Computed values

* bare TiN(100): RPBE ΔSCF on r²SCAN+rVV10 geometries (remark: its lab check passed, but had no case like this; its calibration, in a metal, may not carry over) core-level Ti 2p3/2 binding energy (interior line, in the bulk, from the Fermi level, calibrated to one measured line) 454.75 eV
* amorphous indium gallium zinc oxide with an atomic ratio of In:Ga:Zn = 2:1:2, O atom (bonded to 2 In and 2 Zn; 3.28 Å from the defect) at an O vacancy holding one H (charge -1; as H on metal; the missing O was bonded to 2 In and 2 Zn; nearest metals Zn at 2.0 Å, In at 2.1 Å, In at 2.3 Å, Zn at 2.4 Å and Ga at 2.7 Å): r²SCAN (remark: such values missed their lab check; a learned potential made the glass; it may ionize in a larger cell; metals trap two of the electrons, and in HSE06 such forms are almost never as stable as charge +1; the sign means little, as η is near 1) quadrupole coupling C_Q of ¹⁷O -1.12 MHz, field-gradient asymmetry η 0.93
* ScSi in Cmcm, No. 63, V<sub>Sc</sub> defect: GGA-PBEsol (remark: the same calculation in r2SCAN missed its lab check on diffusion in compounds) effective formation energy (stoichiometric crystal at 300 °C) 2.26 eV
* HfO<sub>2</sub> in Pca2<sub>1</sub>, No. 29, W<sub>Hf</sub> defect: r²SCAN (remark: the spin is unsure) unpaired electrons (charge -4) 0.0, local moment on the W atom (charge +1, in its PAW sphere) 0.85 μB, local moment on the W atom (charge 0, in its PAW sphere) 1.68 μB, local moment on the W atom (charge -1, in its PAW sphere) 2.43 μB, local moment on the W atom (charge -2, in its PAW sphere) 1.66 μB, local moment on the W atom (charge -3, in its PAW sphere) 0.89 μB
* the gas-phase reaction BMe2(NHMe) → BMe2 + NHMe: a collision-limit estimate on PBE0-D3(BJ) (remark: not checked against measurements) log10 of an upper bound on the high-pressure rate constant in s⁻¹ (200 °C) -38.3, log10 of an upper bound on the high-pressure rate constant in s⁻¹ (300 °C) -28.2, log10 of an upper bound on the high-pressure rate constant in s⁻¹ (400 °C) -21.0
* gas-phase dissociation iPrCpH → C5H5 (SMILES [C]1=CC=CC1) + iPr, parent molecule: 1-isopropylcyclopentadiene: CCSD(T)//ωB97X-D3(BJ) (remark: not checked against measurements) bond dissociation energy at 0 K 4.48 eV
* clean Mo(110) surface, MoO2Cl2 adsorbed on a full inhibitor layer of trimethoxy(phenyl)silane (bound by SiPh(OMe)3 → SiC9H13O3* + ½ H2; 1.3 per nm²), less one molecule per cell,, 1.54 nm² cell: rev-vdW-DF2//r²SCAN+rVV10 (remark: not checked against measurements) molecular adsorption energy (negative if bound) -4.94 eV
* the reaction SiIOC(CH3)(CHC(CH3)(O))* → acac* + SiI* on Si-terminated IrSi(011) (axes b < a < c), acac: acetylacetonate: RPBE//rev-vdW-DF2 (remark: not checked against measurements; an adsorbate has partly split) reaction energy (each species adsorbed separately) 0.96 eV
* MgAl<sub>2</sub>O<sub>4</sub> spinel in Fd-3m, No. 227, Cl<sub>i</sub> defect: HSE (remark: a lower state may be missing; not converged with the cell's size; the host's gap may be too narrow; the guest may have taken a host atom's site; this method missed its lab check) transition level above valence band (+1/-1) 3.59 eV, transition level below conduction band (+1/-1) 3.59 eV
* cyclo[C(C(CH<sub>2</sub>)<sub>2</sub>)CCHC(CH<sub>3</sub>)CHCH]* → cyclo[C(C(CH)(CH<sub>2</sub>))CCHC(CH<sub>3</sub>)CHCH]* + H* on Ru(10-15): harmonic transition-state theory on optB88-vdW//rev-vdW-DF2 (remark: the same calculation in rev-vdW-DF2 missed its lab check on barriers) log10 of the forward rate constant in s⁻¹ (200 °C) 9.2, log10 of the forward rate constant in s⁻¹ (300 °C) 10.0, log10 of the forward rate constant in s⁻¹ (400 °C) 10.5, log10 of the backward rate constant in s⁻¹ (300 °C, per site at unit coverages) 5.7
* InHF<sub>2</sub>···SiH<sub>3</sub>SiH<sub>2</sub>F product complex formed by gas-phase ligand exchange between InF<sub>3</sub> and Si<sub>2</sub>H<sub>6</sub>, singlet: ωB97X-D3(BJ) entropy at 298 K and 1 bar relative to the separated reactants -141.8 J/(mol K), total Hirshfeld charge on the first reactant's atoms -0.14 e
* CH<sub>3</sub>CHCH<sub>2</sub> adsorbed on the Rh (111) facet: r²SCAN+rVV10//rev-vdW-DF2 (remark: the same calculation in rev-vdW-DF2 missed its lab check; the slab's lower magnetic state isn't used) adsorption energy (negative if bound) -1.54 eV, formation energy (against CH4(g) and H2(g)) 1.62 eV
* P42/nmc tetragonal HfO<sub>2</sub>, Nd on 6.25% of cation sites, compensating O vacancies on 1.56% of O sites, stress-free, one quasi-random Hf30Nd2O63 cell: r²SCAN+rVV10 (remark: this method missed its lab check; the tetragonal cell is distorted, and is tetragonal only on average) mean static permittivity (at fixed strain) 37.5, lowest principal static permittivity (at fixed strain) 23.7, middle principal static permittivity (at fixed strain) 32.3, highest principal static permittivity (at fixed strain) 56.3
* Pb<sub>2</sub>ZrTiO<sub>6</sub> in R3m, No. 160, As<sub>Pb</sub> defect, on the 3a site with 9 O neighbours at a mean 2.77 Å: r²SCAN with HSE06 band edges (remark: the host's gap is unsure; this method missed its lab check) transition level above valence band (+3/+1) 0.36 eV, transition level below conduction band (+3/+1) 3.52 eV
* a-Al<sub>2</sub>O<sub>3</sub> slab with 7.2 surface OH per nm², reaction Mo(C6H6)2 → Mo(C6H6)* + C6H6 at a full inhibitor layer of acetic acid (bound by AcOH + OH* → C2H3O2* + H2O; 5.4 per nm²), less one molecule per cell,, 1.11 nm² cell: r²SCAN+rVV10 (remark: not checked against measurements; a lower path may exist; an unconfirmed saddle; one patch of a glass that a learned potential made; the reference layer relaxed to a lower form; the slab has a lower form) activation barrier (from the adsorbed state) 1.70 eV
* interstitial O in amorphous In-Ga-Zn-O with an In:Ga:Zn atomic ratio of 1:3:6, at a site where it rests at charge 0 as a peroxide ion, with O bonded to Zn at 1.92 Å, Zn at 1.95 Å, Zn at 2.24 Å, and O bonded to Zn at 1.98 Å, Zn at 2.10 Å, Fermi level at the conduction band minimum, against ½O2: DD-PBE0 (remark: a learned potential made the glass; not checked against measurements, and a related check on crystals missed; one site in one model; includes a lasting rearrangement of the glass) formation energy (charge -2) -1.88 eV
* InGaZnO<sub>4</sub> in P2/m, No. 10, Al<sub>Ga</sub>-V<sub>In</sub> complex, Ga and Zn ordered in rows, charge -3, on the In site with 6 O at 2.15 to 2.21 Å, atom: O with 1 Al at 1.78 Å and 2 In at 2.12 Å, 1.8 Å from the defect: PBEsol ΔSCF on r²SCAN geometries (remark: such values missed their lab check) core-level O 1s binding-energy shift (relative to the same site in the perfect crystal) -1.63 eV, core-level O 1s binding-energy shift (relative to the mean over O's sites in the perfect crystal) -1.75 eV
* atomic N on the bare rutile SnO<sub>2</sub>(110) surface, coverage 0.78 per nm²: r²SCAN+rVV10 (remark: the gap nearly closes, so it's sensitive to the cell and method; at best metastable, as a reacted form is lower in r2SCAN+rVV10) nonlocal dispersion term of the adsorption energy -0.10 eV, zero-point energy change on adsorption 0.07 eV, highest harmonic wavenumber of the adsorbate 1164 cm-1
* electron-impact cracking of CF<sub>3</sub>CF<sub>2</sub>CHF<sub>2</sub> gas to CF<sub>3</sub>CF<sub>2</sub>CHF⁺ + F + 2e⁻, parent molecule: 1,1,1,2,2,3,3-heptafluoropropane: B2GP-PLYP-D3(BJ)//ωB97X-D3(BJ) (remark: this method's mean absolute error is over its lab check's limit) thermochemical threshold energy at 0 K 14.46 eV
* aqueous cleavage of the Zn-O bond of Zn(OH)(H2O)2-OIn(OH)2(H2O) (a cluster model of an oxide of In, Ga, Zn or Sn, such as IGZO or ITO) by water, 3 further explicit waters, in pure water, hydrolysis: LC-ωPBE-D3(BJ)/SMD//B3LYP-D4 (remark: this method missed its lab check; the change with temperature is unreliable; the metal has fewer neighbors than in many solids, so may react far more easily than its film; the metal may hold too few waters; ωB97M-V's barriers on metals are below measured ones; forms with a further bridge, which can be much lower, were left out) log10 of the Eyring rate per bond in s⁻¹ (80 °C, in pure water) 6.4, log10 of the Eyring rate per bond in s⁻¹ (160 °C, in pure water) 5.9
* formation of Ni(CH<sub>2</sub>CHCH<sub>2</sub>)* and CH<sub>3</sub>CHCH<sub>2</sub>* from Ni(CH<sub>2</sub>CHCH<sub>2</sub>)<sub>2</sub>* and H* on Ni-terminated δ-Ni<sub>2</sub>Si(100), axes chosen so that b < a < c: optB88-vdW//rev-vdW-DF2 (remark: this method puts whole depositions too far uphill) reaction energy (each species adsorbed separately) -0.84 eV
* YRe<sub>2</sub> in P6<sub>3</sub>/mmc, No. 194, r2SCAN structure: PBEsol + Boltzmann transport with a constant mean free path (remark: not checked against measurements) transverse orbital magnetoresistance Δρ/ρ (averaged over three axes, with field times mean free path at 100 T nm) 2.3 %, transverse orbital magnetoresistance Δρ/ρ (averaged over three axes, with field times mean free path at 1000 T nm) 55 %, longitudinal orbital magnetoresistance Δρ/ρ (averaged over three axes, with field times mean free path at 100 T nm) 0.81 %, longitudinal orbital magnetoresistance Δρ/ρ (averaged over three axes, with field times mean free path at 1000 T nm) 9.9 %
* elementary step AlHCl2* → AlCl2* + H* on the Al-terminated (110) surface of γ-TiAl: RPBE//rev-vdW-DF2 activation barrier from the adsorbed reactant 0.21 eV, energy of the transition state relative to the gas-phase reactant -1.13 eV
* (31-41)-twin boundary in A3-structured Ti: RPBE (remark: not checked against measurements; the work of separation may be too high; may not be converged; may depend on the cell's size; the boundary is a wide layer) work of separation 3.18 J/m²